Simulation summary

formula & space group & system & method & remark & work function [eV] & measured \\
\hline
WGeSi & I4mm & (110) surface, 6.9 Å film & DFT-PBEsol & - & 4.43 & - \\
face-centered cubic ruthenium metal (111) surface & - & 13.2 Å slab & DFT-r2SCAN & - & 4.97 & Ru (P63/mmc): work function 4.5 eV \\
Ti & - & (001) film, about 12 Å thick & DFT-r2SCAN & - & 4.04 & - \\
tricobalt tetraselenide (Co3Se4) & - & (001) thin film, about 11 Å thick, with sulfur in place of the outermost selenium & DFT (LDA) & - & 5.52 & - \\
CoNiGeSi (001) surface & P21 & 4.6 Å slab & DFT-PBEsol & - & 4.62 & - \\
HfTiS2Se2 & Pm & sheet, 2 layers & PBE+D3(BJ) & - & 5.43 & - \\
Heusler TiCo2Mn & Fm-3m & (110) surface, 4.1 Å film & DFT-PBE & doubtful & 4.28 & - \\
ZrTiSe4 (zirconium titanium selenide) & P2/m & 2D sheet, layer number N = 1 & PBE+D3(BJ) & - & 5.32 & - \\
Bi2Sb2S3Te3 & - & Pb substituting for Sb (6-fold site) in a sheet, 1 in 4 & DFT-PBE & doubtful & 6.04 & - \\
In & Fm-3m & (001) surface, 16.8 Å film & DFT-PBEsol & - & 3.91 & In (phase not stated): work function 4.12 eV (polycrystal or average over low-index faces) \\
Heusler Ru2FeSn (110) surface & - & 6.5 Å slab & DFT-r2SCAN & doubtful & 4.50 & - \\
intermetallic PdAu (11-20) surface & R-3m & 4.2 Å slab & DFT-PBE & - & 5.00 & - \\